Computed values

Sb4 Te3 in R-3m
functional: r2SCAN+rVV10
total magnetic moment per atom: 0.00 μB per atom

O2 Zr5 in C2/c
functional: PBEsol
shear modulus G: 78 GPa
modulus of elasticity in tension: 199 GPa

Nb5 S20 V3 in Cm
functional: r2SCAN+rVV10
formation enthalpy: -1.04 eV atom⁻¹

ordered Hf<sub>0.25</sub>Zr<sub>0.75</sub>N in R-3m
functional: r2SCAN
formation enthalpy: -1.93 eV atom⁻¹

YCoSn in Pnma
functional: r2SCAN
formation enthalpy: -0.50 eV atom⁻¹

Rh2 W1 Zn1 in I4/mmm
functional: r2SCAN
crystal density: 13.46 g/cm3
ΔE vs. competing phases: 104 meV/atom
cohesive energy (E<sub>coh</sub>): 5.33 eV atom⁻¹
density of states at the Fermi level: 0.44 per eV per atom

parkerite-type Rh<sub>3</sub>Bi<sub>2</sub>Se<sub>2</sub>
functional: r2SCAN
formation enthalpy: -0.37 eV atom⁻¹

Zr4Cu3 in I4/mmm, (110) surface
functional: r2SCAN
surface energy per unit area: 1.76 J m⁻²